{"compound": "OH-terminated a-WO3 (4.1 OH/nm²) as a model for tungsten native oxide", "system": "reaction O-H* + MoCl5 → O-MoCl4* + HCl at a full inhibitor layer of bis(dimethylamino)dimethylsilane (bound by SiMe2(NMe2)2 + 2 H* → SiC4H13N* + C2H7N; 2.0 per nm²), less one molecule per cell,, at a gas pressure of 10 Pa, in a 1.46 nm² simulation cell", "method": "transition-state theory on HSE06-D3(BJ)//r2SCAN+rVV10", "remark": "not checked against measurements; a product has no bond to the surface, and might desorb; a structure isn't fully relaxed; a surface atom is drawn up, over an unknown barrier; from a constrained structure, not a true saddle; one patch of a glass that a learned potential made; with estimated vibrations", "log10 of the reverse rate constant in s⁻¹ (400 °C)": 10.3}
{"compound": "bare W(110)", "system": "tris(dimethylamino)silane adsorbed on a full inhibitor layer of butanethiol (bound by BuSH → C4H9* + S* + ½ H2; 2.7 per nm²), 1.48 nm² cell, gas at 10 Pa", "method": "transition-state theory on r2SCAN+rVV10", "remark": "not checked against measurements; with estimated vibrations", "log10 of the equilibrium fractional coverage by the intact molecule, ignoring reactions (250 °C)": -6.8}
{"compound": "low-density amorphous structure of InGaZnO4 at 4.75 grams per cubic centimetre", "system": "O atom (bonded to 1 Ga and 2 Zn; to 2 Ga and 2 Zn without the defect; 2.74 Å from the defect) at an O vacancy holding two H (charge +2; as one H on metal and a hydroxyl; the missing O was bonded to 1 In, 1 Ga and 1 Zn; nearest metals Ga at 1.8 Å, In at 2.1 Å, Zn at 2.6 Å, Ga at 3.1 Å and Zn at 3.8 Å)", "method": "r²SCAN", "remark": "not checked against measurements; a learned potential made the glass; without the cell's charged background, about 0.2 eV higher per unit of positive charge; with the core hole its sign may differ", "initial-state O 1s binding-energy shift (relative to its element's mean in the defect-free film) [eV]": 0.11, "initial-state O 1s binding-energy shift (relative to the same atom without the defect) [eV]": 0.04}
{"compound": "ruthenium", "space_group": "P63/mmc", "system": "Re replacing Ru at the I2 fault, (0001) plane,", "method": "r²SCAN", "Bader charge of Re (on the site nearest the fault plane) [e]": 0.32, "distance from Re to its nearest atom (on the site nearest the fault plane) [Å]": 2.64, "Bader charge of Re (far from the fault) [e]": 0.35, "distance from Re to its nearest atom (far from the fault) [Å]": 2.641, "relaxation volume (far from the fault) [Å³]": 1.2}